Computed values

With r2SCAN+rVV10, we obtain for Sr3GaP3 (space group Cmce, No. 64) a magnetization M of 0.00 Bohr magnetons per atom.